Calculated properties

amorphous In-Ga-Zn oxide (In:Ga:Zn = 1:1:2), Zn atom (bonded to 4 O at 1.90 to 2.03 Å) (the lower in coupling of 2 such), defect-free, quenched sample 8 by HSE06 on r2SCAN geometries (remark: such values missed their lab check; a learned potential made the glass) => ⁶⁷Zn quadrupole coupling constant (C_Q) -22.5 MHz
amorphous Ga-Zn oxide (Ga:Zn = 5:1), O atom (bonded to 2 Ga and 1 Zn; 3.46 Å from the defect) at interstitial H (charge -1; as H on metal; nearest metals Ga at 1.6 Å, Ga at 1.7 Å, Ga at 2.8 Å, Ga at 3.0 Å and Ga at 3.1 Å) by r²SCAN (remark: such values missed their lab check; a learned potential made the glass; usually not the lowest form at this charge) => ¹⁷O quadrupole coupling constant (C_Q) 5.83 MHz, EFG asymmetry parameter η 0.34
H2 adsorbed on Al/Ir-terminated IrAl(110) precovered with 11.7 H per nm², 1.02 nm² cell by RPBE//rev-vdW-DF2 (remark: the same calculation in rev-vdW-DF2 missed its lab check on clean surfaces; it may split as it lands) => change in E_ads with respect to the pristine surface (positive = less strongly bound) 0.01 eV
interstitial H near the interface of SiO2 on GaN(1-100), 3.3 Å into the amorphous SiO2 from interface 1, bonded to 1 O at charge +1, bonded to 1 Si at charge -1, Fermi level at the VBM of GaN, against H2 molecules by r²SCAN (remark: one site in one model; its depth differs with its charge; not checked against measurements) => defect formation energy in charge state +1 -1.66 eV
amorphous In-Ga-Zn oxide (In:Ga:Zn = 3:2:1), O vacancy holding one H (charge 0; with one electron trapped on metals) by r²SCAN (remark: not checked against measurements; a learned potential made the glass; such forms are almost never the stable ones; most sites may ionize in a larger cell; some sites have a separate and much higher structure than the next lower charge's) => mean overall electron spin resonance rms line width due to In, Ga and H hyperfine structure across 14 sites 233.9 mT, σ of the entire EPR pattern (In, Ga and H hfs), min of 14 sites 64.7 mT, largest overall EPR linewidth (standard deviation) from In, Ga and H hyperfine interactions across 14 sites 525.6 mT, spread in overall ESR rms width from combined In, Ga and H hfs (1σ over 14 sites) 151.7 mT
amorphous 2:3:1 indium-gallium-zinc oxide, Ga atom (bonded to 5 O at 1.85 to 2.02 Å), defect-free, melt-quenched sample 8 by r²SCAN (remark: such values missed their lab check; a learned potential made the glass) => C_Q(⁷¹Ga) -13.4 MHz, EFG asymmetry parameter η 0.79
a shorted capacitor of polar (Pca21) Hf0.5Zr0.5O2 (001) between IrAl(110) electrodes, 8 cation planes thick, ordered alloy, CsCl-type IrAl strained to fit the film, abrupt single-domain model, polarization counted from cubic fluorite, polarized from bottom to top, with one O moved from the film's outermost layer into the electrode at the top interface, one per 79 Å², neutral cell by RPBE on r2SCAN+rVV10 geometries (remark: the same calculation in r2SCAN+rVV10 missed its lab check; an electrode reconstructed; the defect may be spread over several sites) => film-to-electrode O transfer energy ΔE 3.32 eV
a-In-Ga-O (cation ratio In:Ga = 1:5), O atom (neighbours Ga at 1.81 Å (which has 4 O), Ga at 1.85 Å (4 O), Ga at 1.97 Å (5 O)), defect-free, melt-quenched sample 1, broadened by 1 eV, energy scale aligned to the experimental peak of ZnO by r2SCAN with a full core hole (remark: not checked against measurements; a learned potential made the glass) => O K-edge absorption intensity at the top of peak 1 of 2 (as a cross section) 1.26 Mb, oxygen K-edge photoabsorption cross section at peak 2 of 2 0.40 Mb
a-In-Zn-O (cation ratio In:Zn = 1:2), Zn atom (bonded to 4 O; 3.62 Å from the defect) at an O vacancy holding two H (charge +2; as one H on metal and a hydroxyl; the missing O was bonded to 2 In and 1 Zn; nearest metals Zn at 1.9 Å, In at 2.0 Å, In at 2.0 Å, In at 3.2 Å and Zn at 3.9 Å) by r²SCAN (remark: such values missed their lab check; a learned potential made the glass) => ⁶⁷Zn quadrupole coupling constant (C_Q) 17.8 MHz, EFG asymmetry parameter η 0.27
H-elimination step cyclo[C(CH2CH3)CH2CH2CH2CH2]* → cyclo[C(CH2CH3)CH2CH2CH2CH]* + H* on an Ir(100) slab by RPBE//rev-vdW-DF2 (remark: not checked against measurements) => energy of reaction with all species adsorbed separately -0.67 eV
monoclinic Ga2O3, silicon–lithium complex (Si_Ga–Li_Ga), charge -1, at a 4-fold site of Ga and a 6-fold site of Ga, C1 symmetry, local vibrational mode: the 4th highest of 4, mostly of atoms other than the defect's Si by r²SCAN (remark: its lab check passed, but had no case like this; may lie within the host's longitudinal optical band) => Δω_harm (²⁸Si→³⁰Si at defect Si) -2.6 cm-1
α-quartz SiO2 in P3221, Al on Si's site next to interstitial K, in its lowest form at each charge by DD-r2SCAN (remark: not checked against measurements) => ε(+/0) − Ev 2.20 eV
rutile SnO2 in P42/mnm, Ir on Sn's site, charge +1, spin 1, about D2h symmetry, nucleus: O with 1 Ir at 1.94 Å and 2 Sn at 2.15 Å, 1.94 Å from the atom with the most spin, mean of 2 alike by r2SCAN on HSE06 geometries => CQ(¹⁷O) 5.70 MHz, atomic spin population (Voronoi partitioning) 0.162 electrons
α-Al2O3 in R-3c, vacancy–carbon complex (v_Al–C_Al), charge +2, spin 2, about C1 symmetry, nucleus: O with 4 Al at 1.87 to 2.00 Å, 9.22 Å from the atom with the most spin by HSE06 (remark: the ground state is unsure) => isotropic ¹⁷O HFCC -7.36 MHz, electron–nuclear dipolar coupling constant T for ¹⁷O (A∥ = A_iso + 2T) -6.33 MHz, CQ(¹⁷O) 3.24 MHz, EFG asymmetry parameter η 0.69, atomic spin population (Voronoi partitioning) 0.146 electrons, s contribution to the site's PAW-sphere spin magnetisation 0.005 electrons
gaseous Ru(CO), name: carbonylruthenium by binary-encounter-Bethe (BEB) theory on G0W0 levels//ωB97X-D3(BJ) (remark: not checked against measurements) => total electron-impact ionization cross section Q_ion(8 eV) 0.0912 Å², total electron-impact ionization cross section Q_ion(10 eV) 1.02 Å², total electron-impact ionization cross section Q_ion(12 eV) 2.10 Å², total electron-impact ionization cross section Q_ion(15 eV) 3.51 Å², total electron-impact ionization cross section Q_ion(20 eV) 5.75 Å², total electron-impact ionization cross section Q_ion(30 eV) 8.54 Å²
the reaction CNH* → CN* + H* on Al-terminated D023-ZrAl3(110) by r2SCAN+rVV10//rev-vdW-DF2 (remark: not checked against measurements) => energy of reaction with all species adsorbed separately -0.40 eV
pyridine adsorbed on amorphous Ta2O5 with 4.7 OH per nm², coverage 0.79 per nm², intact by r2SCAN+rVV10 (remark: distant slab atoms move, so it may depend on the cell's size; one small patch, and a learned potential made the glass; the surface is metastable, as it has a lower form) => shortest bond from adsorbate N to surface Ta 2.33 Å
ferroelectric orthorhombic HfO2, sulfur substituting for oxygen (S_O), site 4a, local environment Hf: 3, O: 1, mean bond length at the site 2.21 Å by HSE06 (remark: an unsure finite-size correction; the host's gap may be too narrow) => ε(6+/2+) − Ev 1.44 eV, Ec − ε(6+/2+) 4.66 eV
amorphous In-Ga-Zn oxide (In:Ga:Zn = 1:4:1), O atom (bonded to 3 Ga; 2.96 Å from the defect) at an O vacancy (charge +2; the missing O was bonded to 2 Ga and 2 Zn; nearest metals Ga at 2.0 Å, Zn at 2.4 Å, Ga at 2.8 Å, Zn at 2.9 Å and Zn at 3.3 Å) by LAK on r2SCAN geometries (remark: such values missed their lab check; a learned potential made the glass) => ¹⁷O quadrupole coupling constant (C_Q) 4.82 MHz
GaAs, titanium interstitial defect (Ti_i), total magnetic moment 2 μB for q = +2 and 3 μB for q = +1 by DD-r2SCAN => ε(2+/+) − Ev 0.51 eV, Ec − ε(2+/+) 0.84 eV
nickel at the coincidence-lattice interface of iridium (111) with the aluminum-terminated (0001) face of α-phase Al2O3, solute at the most open of the Ir sites, 0.77 nm² of interface per solute, matching 3:1 surface unit cells, rotated 30°, Al2O3 at -1.1% and -1.1% strain by r²SCAN (remark: not checked against measurements; an idealized interface, with no sites tried inside the Al2O3; the cell's two interfaces act on each other across the thin layer) => solute binding energy relative to a substitutional site in bulk Ir, negative if bound -0.28 eV
amorphous In-Zn oxide (In:Zn = 2:1), O atom (bonded to 3 In; to 3 In and 1 Zn without the defect; 2.77 Å from the defect) at an O vacancy holding one H (charge +1; as H on metal; the missing O was bonded to 3 In; nearest metals In at 2.0 Å, In at 2.3 Å, In at 2.4 Å, In at 3.1 Å and In at 3.2 Å) by LAK on r2SCAN geometries (remark: such values missed their lab check; a learned potential made the glass; the structure isn't a minimum in HSE06) => ¹⁷O quadrupole coupling constant (C_Q) 4.23 MHz
Si0.5Ge0.5(001)-(2×1) at the Si in-plane lattice parameter (ε = −2.0%), otherwise clean, reaction In(CH3)2* → InCH3* + CH3* (decomposition of an adsorbed fragment; the group's CH3 moves to a surface Si atom that is three or more bonds from its site, and its In atom bonds to a surface Si atom that is two bonds from its site) at the two atoms of one dimer (Si-In(CH3)2 and Si-CH3), surface cell area 2.36 nm² by transition-state theory on r2SCAN+rVV10 (remark: this method missed its lab check on barriers; a state with two lone dangling bonds may have a lower, spin-polarized form; one random arrangement of the alloy) => log10 of the rate coefficient in s⁻¹ for crossing the barrier from the path's starting point at 400 °C 11.7, log10 of the rate coefficient in s⁻¹ for crossing the barrier from the path's starting point at 600 °C 11.9, log10 of the rate coefficient in s⁻¹ for crossing the barrier from the path's starting point at 800 °C 12.0, log10 of the rate coefficient in s⁻¹ for crossing the barrier from the path's starting point at 1000 °C 12.1
reaction Si2H6* → 2 SiH3* on Rh(111) precovered with 1.3 hfac per nm², 1.57 nm² cell, hfac: hexafluoroacetylacetonate by harmonic transition-state theory on RPBE//rev-vdW-DF2 (remark: the path may rise further; only an estimate, as no saddle converged; further bonds break past the saddle) => base-10 logarithm of the per-site reverse rate constant in s⁻¹ at 300 °C and unit coverages -21.9, log10 of the reactive sticking probability at 300 °C, assuming no blocking by the layer -9.2
cubic ordered In0.25Al0.75As in P-43m, bromine-on-arsenic substitution, ordered alloy by DD-RSH-CAM => q_max (stable charge states) 2 e, lower limit of the stable charge states 0.00 e
amorphous 2:1:1 indium-gallium-zinc oxide, O atom (bonded to 2 In, 1 Ga and 1 Zn; 2.79 Å from the defect) at an O vacancy with one H 2.3 Å away (charge -1; as H on metal; the missing O was bonded to 1 In, 1 Ga and 1 Zn; the metals nearest to the vacant site are Ga at 1.6 Å, In at 1.8 Å, Zn at 2.6 Å, Zn at 2.9 Å and Ga at 3.4 Å) by r²SCAN (remark: not checked against measurements; a learned potential made the glass; metals trap two of the electrons, and in HSE06 such forms are almost never as stable as charge +1; without the cell's charged background, about 0.2 eV higher per unit of positive charge; with the core hole its sign may differ) => O 1s binding energy shift without final-state effects, relative to the O average in the defect-free film 0.36 eV, O 1s binding energy shift in the initial-state approximation, relative to the same atom without the defect 0.10 eV
MgZn7Se8 in F-43m, interstitial W, an ordered alloy by DD-RSH-CAM (remark: a lower state may be missing; this method missed its lab check on levels) => PL band width W(300 K) for electron capture by the +3 state 0.30 eV
Ge(111):H with one H on every atop site, band of the Ge-Si stretch of Si bonded to three C and Ge (mixed with the skeletal bend at Si bonded to three C and Ge; one mode per cell) at the reacting site after the step Ge-H* + SiMe3(NMe2) → Ge-SiMe3* + HNMe2, 1.2 nm² supercell by rev-vdW-DF2 (remark: not checked against measurements; the product may have lower forms) => IR intensity per cell with the field normal to the surface 4.0 km/mol
single W adatom on Zn-substituted Ru(0001) (Zn in 1/4 of the top layer) by RPBE (remark: the same calculation in r2SCAN+rVV10 missed its lab check on metal adatoms; the added element's arrangement is assumed) => Ead, free-atom reference (negative for exothermic adsorption) -6.483 eV
anion-doped polar o-Hf0.5Zr0.5O2 with 3.12% of the anion sites occupied by N and 1.56% of the O sites vacant as charge compensation, biaxially strained (-2%) (001) film, one Hf16Zr16O61N2 special quasi-random supercell, monodomain state, direction 1 the long axis and direction 3 the polar axis, with P measured from fluorite by r²SCAN (remark: not checked against measurements; functionals disagree widely) => piezoelectric stress coefficient e33 -0.39 C/m2
anatase-phase TiO2 with 2 Lu substituted for Ti and 1 O atom removed in a cell of 12 formula units, space group P1, fully optimized lattice, most stable atomic arrangement found, axes referred to ideal anatase with a ≤ b by LDA (remark: the same calculation in r2SCAN+rVV10 missed its lab check) => relative contribution of the soft mode to the lattice dielectric constant along a 0.15, ratio of the soft-mode dielectric strength to the ionic permittivity along c 0.19
the reactant complex of the gas-phase protolysis Rh(CH3O)2Cl + CH3OH → Rh(CH3O)3 + HCl, singlet by ωB97M-V//ωB97X-D3(BJ) (remark: not checked against measurements) => ΔH(298 K) relative to separated reactants -67.5 kJ/mol